First-principles data

Cd2SeTe (space group P2); DFT (PBE) (remark: doubtful: it includes the strain energy of another functional's geometry); ΔHf: -0.48 eV atom⁻¹